Calculated properties

r²SCAN predicts that Sc₅Al₂Sb (I4/mcm, No. 140) has a Sc-3d N(EF) per eV per Sc atom of 0.95, an Al-3p N(EF) per eV per Al atom of 0.20, a Sb-5s N(EF) per eV per Sb atom of 0.011 and a Sb-5p N(EF) per eV per Sb atom of 0.042.

r²SCAN predicts that Ti₆InSb (Amm2, No. 38) has a Ti-3d N(EF) per eV per Ti atom of 0.70, an In-5s N(EF) per eV per In atom of 0.005, an In-5p N(EF) per eV per In atom of 0.13, a Sb-5s N(EF) per eV per Sb atom of 0.005 and a Sb-5p N(EF) per eV per Sb atom of 0.059.

r²SCAN gives MgCu₂In₂ (Pmmn, No. 59) a Cu-3d N(EF) per eV per Cu atom of 0.065, an In-5s N(EF) per eV per In atom of 0.061 and an In-5p N(EF) per eV per In atom of 0.41.

r²SCAN gives Ca₂Pd₂Sn (Fdd2, No. 43) a Ca-3d N(EF) per eV per Ca atom of 0.15, a Pd-4d N(EF) per eV per Pd atom of 0.080, a Sn-5s N(EF) per eV per Sn atom of 0.021 and a Sn-5p N(EF) per eV per Sn atom of 0.25.

r²SCAN predicts that YMg₅Ag₂ (Immm, No. 71) has an Y-4d N(EF) per eV per Y atom of 1.31 and an Ag-4d N(EF) per eV per Ag atom of 0.035.

r2SCAN+U predicts that CoV2F9 (C2) has a Co-3d N(EF) per eV per Co atom of 0.002, a V-3d N(EF) per eV per V atom of 0.75 and a F-2p N(EF) per eV per F atom of 0.045.

r²SCAN gives YCu₂Zn₂ (I4/mmm, No. 139) an Y-4d N(EF) per eV per Y atom of 0.97, a Cu-3d N(EF) per eV per Cu atom of 0.094 and a Zn-3d N(EF) per eV per Zn atom of 0.008.

r²SCAN gives HfCuGaGe (P4/nmm, No. 129) a Hf-5d N(EF) per eV per Hf atom of 0.84, a Cu-3d N(EF) per eV per Cu atom of 0.13, a Ga-4s N(EF) per eV per Ga atom of 0.032, a Ga-4p N(EF) per eV per Ga atom of 0.34, a Ge-4s N(EF) per eV per Ge atom of 0.031 and a Ge-4p N(EF) per eV per Ge atom of 0.17.